## InPdY2 (Fm-3m, no. 225), (1 1 0) face
r2SCAN meta-GGA results
surface formation energy: 0.90 J/m²